Calculated properties

anisotropic Eliashberg theory in r2SCAN run on C3 Ca2 Mo2 (space group C2/m, #12), spin-orbit: if heavy finished: r2SCAN superconducting critical temperature from the anisotropic Eliashberg equations with any spin–orbit coupling (SOC) correction applied = 0.9 K
anisotropic Eliashberg theory in r2SCAN run on N8 Sc1 Zr6 (space group Fm-3m, #225) finished: r2SCAN superconducting critical temperature from the anisotropic Eliashberg equations with any spin–orbit coupling (SOC) correction applied = 1.9 K
anisotropic Eliashberg theory in r2SCAN run on Si2 V1 (space group F222, #22), spin-orbit: if heavy finished: r2SCAN superconducting critical temperature from the anisotropic Eliashberg equations with any spin–orbit coupling (SOC) correction applied = 0.0 K
anisotropic Eliashberg theory in r2SCAN run on Ti (space group R-3m, #166), spin-orbit: if heavy finished: r2SCAN superconducting critical temperature from the anisotropic Eliashberg equations with any spin–orbit coupling (SOC) correction applied = 9.4 K
anisotropic Eliashberg theory in r2SCAN run on Y6Al2N (space group Fm-3m) finished: r2SCAN superconducting critical temperature from the anisotropic Eliashberg equations with any spin–orbit coupling (SOC) correction applied = 5.2 K
anisotropic Eliashberg theory in r2SCAN run on Ca1 Pd5 (space group P6/mmm, #191) finished: r2SCAN superconducting critical temperature from the anisotropic Eliashberg equations with any spin–orbit coupling (SOC) correction applied = 0.5 K
anisotropic Eliashberg theory in r2SCAN run on Al4 Ga1 Nb1 (space group P6322, #182), spin-orbit: if heavy finished: r2SCAN superconducting critical temperature from the anisotropic Eliashberg equations with any spin–orbit coupling (SOC) correction applied = 18.0 K
anisotropic Eliashberg theory in r2SCAN run on Ga2 Rh3 Sc1 (space group Cmmm, #65) finished: r2SCAN superconducting critical temperature from the anisotropic Eliashberg equations with any spin–orbit coupling (SOC) correction applied = 0.1 K
anisotropic Eliashberg theory in r2SCAN run on C3 Cl2 Nb2 Ti2 (space group P-3m1, #164), spin-orbit: if heavy finished: r2SCAN superconducting critical temperature from the anisotropic Eliashberg equations with any spin–orbit coupling (SOC) correction applied = 8.7 K
anisotropic Eliashberg theory in r2SCAN run on Be2 Pd1 (space group Pnma, #62) finished: r2SCAN superconducting critical temperature from the anisotropic Eliashberg equations with any spin–orbit coupling (SOC) correction applied = 0.4 K
anisotropic Eliashberg theory in r2SCAN run on B1 Y1 (space group P63/mmc, #194), spin-orbit: if heavy finished: r2SCAN superconducting critical temperature from the anisotropic Eliashberg equations with any spin–orbit coupling (SOC) correction applied = 6.0 K
anisotropic Eliashberg theory in r2SCAN run on Nb1 Se1 Zr2 (space group P4/nmm, #129), spin-orbit: if heavy finished: r2SCAN superconducting critical temperature from the anisotropic Eliashberg equations with any spin–orbit coupling (SOC) correction applied = 5.6 K
anisotropic Eliashberg theory in r2SCAN run on MoH2 (space group Fm-3m), spin-orbit: if heavy finished: r2SCAN superconducting critical temperature from the anisotropic Eliashberg equations with any spin–orbit coupling (SOC) correction applied = 12.6 K
anisotropic Eliashberg theory in r2SCAN run on Nb4 Ni1 Zr4 (space group Cmcm, #63), spin-orbit: if heavy finished: r2SCAN superconducting critical temperature from the anisotropic Eliashberg equations with any spin–orbit coupling (SOC) correction applied = 9.8 K
anisotropic Eliashberg theory in r2SCAN run on Fe7 Ru2 Si9 (space group P-3m1, #164), spin-orbit: if heavy finished: r2SCAN superconducting critical temperature from the anisotropic Eliashberg equations with any spin–orbit coupling (SOC) correction applied = 0.0 K
anisotropic Eliashberg theory in r2SCAN run on Mo2 Si1 Tc1 (space group P42/mmc, #131), spin-orbit: if heavy finished: r2SCAN superconducting critical temperature from the anisotropic Eliashberg equations with any spin–orbit coupling (SOC) correction applied = 3.8 K